Simulation summary

## the reaction O3* → O2* + O* on Rh(111) precovered with 6.0 O per nm², 1.01 nm² cell
harmonic transition-state theory on rev-vdW-DF2 results
remark: this method missed its lab check on clean surfaces' barriers; an adsorbed state may be short-lived; it may split as it lands
log10 of the rate constant of the forward reaction in s⁻¹ at 200 °C: 12.7
log10 of the rate constant of the forward reaction in s⁻¹ at 300 °C: 12.8
log10 of the rate constant of the forward reaction in s⁻¹ at 400 °C: 12.8

## low-density a-InGaZnO₄ model with ρ = 5.24 g·cm⁻³, Zn atom (bonded to 4 O at 1.91 to 2.02 Å) (the lower in coupling of 2 such), quenched sample no. 7, free of defects
r²SCAN results
remark: such values missed their lab check; a learned potential made the glass
⁶⁷Zn quadrupole coupling C_Q (eQV_zz/h): -19.1 MHz
EFG tensor asymmetry: 0.55

## hydroxylated bixbyite In₂O₃ (111) slab, 3.4 bridging OH per nm², 0.6 OH per nm² replaced by Cl, reaction OH(surface) + 1/2 Cl2(g) → Cl(surface) + 1/2 O2(g) + 1/2 H2(g), 1.78 nm² supercell
rev-vdW-DF2//r2SCAN+rVV10 results
remark: not checked against measurements
average reaction energy from zero to this coverage: 0.61 eV

## gas-phase reaction Pt(acnac)2 → Pt(acnac) + acnac, acnac: 4-methylamino-3-penten-2-onato
a collision-limit estimate on r2SCAN-D4//PBE0-D3(BJ) results
remark: not checked against measurements
log10 k∞ (s⁻¹), upper bound, 200 °C: -29.0
log10 k∞ (s⁻¹), upper bound, 300 °C: -20.0
log10 k∞ (s⁻¹), upper bound, 400 °C: -13.7

## the 180° domain wall on (010) in polar orthorhombic (Pca21) ZrO2, with the tetragonal pattern reversed and the polar layers in register, which is locally Pbca, strained across the polar axis by -1.5% along a and 0% along b
GGA-PBEsol results
remark: not checked against measurements
domain wall energy density: -26.2 mJ/m²
domain-wall migration barrier for a one-step shift of the whole wall, with O staying in its cation tetrahedron: 385.2 mJ/m²
polarization jump across the domain wall, O kept within its cation tetrahedron: 113.1 μC/cm²

## polar Pca2₁ HfO₂ containing Mg on 3.12% of cation sites together with compensating O-site vacancies on 1.56% of O sites, zero stress, one Hf₃₁MgO₆₃ special quasirandom structure (SQS)
r²SCAN results
remark: not checked against measurements
bulk modulus K (VRH): 213 GPa
VRH shear modulus: 111 GPa

## sphalerite zinc telluride, Si(Zn) center
HSE results
d_min(Si–Te), q = +2: 2.56 Å
off-center displacement of Si (charge state +2): 0.00 Å
d_min(Si–Te), q = +1: 2.62 Å
off-center displacement of Si (charge state +1): 0.08 Å
d_min(Si–Te), q = 0: 2.64 Å
off-center displacement of Si (charge state 0): 1.82 Å

## amorphous SiO2 with 4.1 OH per nm², etch step (*O)2SiF2 + HCl(g) → (*O)SiClF2 + *OH (HCl breaking the Si-O back bond), at a site where one Si atom starts bonded to F at 1.58, F at 1.58, O at 1.59, O at 1.61 Å, 1.45 nm² cell
ωB97M-V//r2SCAN+rVV10 results
remark: not checked against measurements; one patch of a glass that a learned potential made; one site of one small amorphous model; the reference surface relaxed to a lower form; the surface is metastable, as it has a lower form
ΔE_ads before reaction (negative if bound): -0.31 eV
reaction energy from the separated reactants to the product: 0.26 eV
energy change of reaction from isolated reactants to product, best site found: 0.04 eV

## monoclinic hafnium oxide, Auᵢ center
r²SCAN results
d_min(Au–O), q = +3: 1.99 Å
d_min(Au–O), q = -1: 2.22 Å

## gaseous AlCl2(AsH3)⁻, singlet, in loosely held pieces, anion of: (arsine)dichloroaluminium
ωB97X-D3(BJ) results
Hirshfeld charge on Al: -0.13 e
min. signed Hirshfeld charge on one Cl atom: -0.41 e
highest Hirshfeld charge on any Cl atom: -0.39 e

## splitting of Ta(CH₃)₃* into Ta(CH₃)₂* and CH₃* on the Al₃Ta(110) surface with aluminum as the outermost layer
r2SCAN+rVV10//rev-vdW-DF2 results
remark: this method puts whole depositions too far uphill
ΔEr (each adsorbed species calculated separately): 0.26 eV

## unsupported monoclinic θ-Al₂O₃(001) film (C2/m, 6 cation layers), clean surfaces, biaxial strain ε = -2%, indices of the 11.8 × 2.9 × 5.6 Å bulk cell
r2SCAN+rVV10 results
remark: not checked against measurements
out-of-plane distance between metal-ion layers 1 and 2, numbered from each free surface and averaged over the two: 2.729 Å
out-of-plane distance between metal-ion layers 2 and 3, numbered from each free surface and averaged over the two: 2.849 Å
out-of-plane distance between metal-ion layers 3 and 4, numbered from each free surface and averaged over the two: 2.654 Å

## two-atom system of uncharged F and Sc in free space, lowest electronic state found, relative to the separated-atom limit
scalar-relativistic r2SCAN results
remark: not checked against measurements
pair interaction energy at an interatomic distance of 0.125 Å: 9523.3 eV
pair interaction energy at an interatomic distance of 0.15 Å: 6975.4 eV
pair interaction energy at an interatomic distance of 0.2 Å: 4044.1 eV
pair interaction energy at an interatomic distance of 0.25 Å: 2522.8 eV
pair interaction energy at an interatomic distance of 0.3 Å: 1677.5 eV
pair interaction energy at an interatomic distance of 0.35 Å: 1179.4 eV

## Mo in place of one Al atom 2.8 Å below the Al-terminated RuAl(100) surface
rev-vdW-DF2 results
Mo height above the topmost atoms of the clean surface: -2.91 Å
displacement Δr of Mo from its nominal lattice site: 0.09 Å
d_min(Mo–Ru): 2.54 Å
d_min(Mo–Al): 2.90 Å
Mo Bader charge: 0.77 e
largest host-lattice atomic displacement u_max: 0.05 Å

## bare Ge(100), with buckled dimers (p(2×2)), O atom (bonded to 3 Ge of the surface) of reacted O3 (split into O (on Ge) and O2 (on Ge)), coverage 0.78 per nm²
r2SCAN ΔSCF on r2SCAN+rVV10 geometries results
remark: not checked against measurements; other products may be lower
O 1s XPS chemical shift referenced to the O-bonded O atom of gas-phase O₃: -5.99 eV
oxygen 1s binding energy shift excluding final-state relaxation (measured from O bonded to one neighbouring O in O₃ vapour): -2.13 eV
O 1s binding-energy shift due to final-state effects (relative to O bonded to O in O₃ gas): -3.86 eV

## surface reaction AlH(CH₃)₂* → Al(CH₃)₂* + H* on the Al-terminated γ-TiAl(110) surface
rev-vdW-DF2 results
remark: this method puts whole depositions too far uphill
ΔEr (each adsorbed species calculated separately): -0.22 eV

## a-InGaZnO (In:Ga:Zn = 1:2:1), O atom (bonded to 3 Ga; 3.56 Å from the defect) at interstitial H (charge -1; as H on metal; nearest metals Ga at 1.6 Å, Zn at 2.1 Å, Ga at 2.7 Å, Ga at 3.1 Å and Ga at 3.2 Å)
LAK on r2SCAN geometries results
remark: such values missed their lab check; a learned potential made the glass; usually not the lowest form at this charge; includes a lasting rearrangement of the glass
¹⁷O QCC (C_Q): 5.04 MHz

## polar Pca2₁ HfO₂ containing Fe on 12.5% of cation sites together with compensating O-site vacancies on 3.12% of O sites, cell relaxed to zero stress, single Hf₂₈Fe₄O₆₂ SQS, lowest-energy polarization inversion path found with no imposed uniformity, 32 f.u.
r2SCAN+rVV10 results
remark: not checked against measurements; the saddle is unconfirmed
ferroelectric switching barrier: 68.2 meV per formula unit

## the reaction Ta(CH3)(NH2)Cl2* + H* → Ta(NH2)Cl2* + CH4* on N-terminated ε-TaN(10-11)
rev-vdW-DF2 results
remark: this method puts whole depositions too far uphill
ΔEr (each adsorbed species calculated separately): 0.43 eV

## a-InGaZnO (In:Ga:Zn = 3:1:1), O atom (bonded to 4 In; 2.71 Å from the defect) at interstitial H (charge -1; as H on metal; nearest metals In at 1.9 Å, In at 2.0 Å, In at 2.7 Å, Zn at 2.9 Å and In at 3.2 Å)
r²SCAN results
remark: not checked against measurements; a learned potential made the glass; usually not the lowest form at this charge; includes a lasting rearrangement of the glass; without the cell's charged background, about 0.2 eV higher per unit of positive charge; with the core hole its sign may differ
initial-state ΔBE(O 1s) vs. the O mean in the defect-free film: -0.22 eV
initial-state O 1s core-level binding energy shift relative to the same atom in the defect-free structure: -0.01 eV

## the aqueous equilibrium [TaCl(OH)4(H2O)] ⇌ [TaOCl(OH)3(H2O)]⁻ + H⁺
DLPNO-CCSD(T)/CBS//B3LYP-D4 plus ωB97M-V/SMD solvation with no outer waters and a literature proton hydration energy results
remark: the same calculation in ωB97M-V/SMD missed its lab check; the method's mean absolute error on like measurements is 4.4 log units
negative base-10 logarithm of the acid dissociation constant at 25 °C: 1.6

## H_i defect in amorphous In-Zn oxide, cation ratio In:Zn = 5:1, q = -1, H attached to an O that binds In at 2.28 Å, 2.29 Å and 2.45 Å, with the second-nearest O 1.64 Å from H
r²SCAN results
remark: a learned potential made the glass; this method's wavenumbers just missed their lab check
calculated harmonic O-H stretch frequency: 3094 cm^-1
r(O–H): 0.996 Å
Bader charge on H: 0.61 e

## SiHF₃* on Si-terminated NbSi₂(101̄2)
RPBE//rev-vdW-DF2 results
remark: the same calculation in rev-vdW-DF2 missed its lab check; some starts fell apart, so it may be short-lived
adsorption energy E_ads (negative = bound): 0.07 eV
formation energy relative to HF(g), SiH₄(g) and H₂(g): -3.45 eV

## amorphous In-Ga oxide (In:Ga = 1:1), O atom (bonded to 2 In and 1 Ga; 2.60 Å from the defect) at interstitial H (charge -1; as H on metal; nearest metals Ga at 1.6 Å, In at 1.8 Å, Ga at 3.3 Å, In at 3.3 Å and In at 3.5 Å)
r²SCAN results
remark: not checked against measurements; a learned potential made the glass; usually not the lowest form at this charge; includes a lasting rearrangement of the glass; without the cell's charged background, about 0.2 eV higher per unit of positive charge; with the core hole its sign may differ
initial-state ΔBE(O 1s) vs. the O mean in the defect-free film: -0.40 eV
initial-state O 1s core-level binding energy shift relative to the same atom in the defect-free structure: -0.23 eV

## LuPtGa [Pnma], at the r2SCAN equilibrium geometry, lattice constants ordered b < a < c
r²SCAN results
(ρ₀λ)_a, constant mean free path: 10.9 ×10⁻¹⁶ Ω m²
ρλ along the b axis at constant λ: 13.5 ×10⁻¹⁶ Ω m²
product of bulk resistivity and electron mean free path for current along c, with constant mean free path: 22.4 ×10⁻¹⁶ Ω m²
ρλ product (constant mean free path, from the direction-averaged conductivity): 14.3 ×10⁻¹⁶ Ω m²

## the reaction Cu(CH3)* → Cu* + CH3* on Cu(111)
optB88-vdW//rev-vdW-DF2 results
remark: this method puts whole depositions too far uphill
ΔEr (each adsorbed species calculated separately): 0.22 eV

## gas-phase oxidative addition WCp2 + H2O → WHCp2(OH)
r2SCAN-D4//ωB97X-D3(BJ) results
remark: the same calculation in ωB97M-V missed its lab check on transition metals' reaction enthalpies; strong spin-orbit coupling is left out
heat of reaction ΔH at 298 K: -151.0 kJ mol⁻¹

## Al(CH3)3 adsorbed on Si(100)-(2×1) with each dimer atom bonded to a single H, molecular adsorption, coverage 0.85 nm⁻²
CCSD(T)-corrected RPA+rSE//r2SCAN+rVV10 results
remark: not checked against measurements; counts from the monomer, though the vapour can be largely dimers
adsorption energy (negative if bound): -0.49 eV

## ZnSe [F-43m], slip by 1/6[11-2] on (111), in the glide set, with 2×10²⁰ free electrons per cm³
r²SCAN results
length of the slip vector, b: 2.313 Å

## molybdenum (Mo) [Im3̄m], exchange of a solute Al atom with a neighboring Mo vacancy, 2.73 Å hop along (0.5, 0.5, 0.5) in fractional coordinates
RPBE results
remark: not checked against measurements
energy barrier Eb: 0.61 eV

## zinc blende silicon carbide, Zr(C) center
HSE results
d_min(Zr–Si), q = +4: 2.35 Å
off-center displacement of Zr (charge state +4): 1.08 Å
d_min(Zr–Si), q = +3: 2.36 Å
off-center displacement of Zr (charge state +3): 1.02 Å
d_min(Zr–C), q = +2: 2.18 Å
off-center displacement of Zr (charge state +2): 1.27 Å

## adsorbed MoOCl₂ on Si-terminated tetragonal MoSi₂(112)
rev-vdW-DF2 results
remark: this method missed its lab check; some starts fell apart, so it may be short-lived
adsorption energy E_ads (negative = bound): -4.08 eV
formation energy relative to Mo(s), HCl(g), H₂O(g) and H₂(g): -3.00 eV